monoclinic SnSi4Ge2C [Pm] | PBEsol | cell volume per atom 19.3 Å³/atom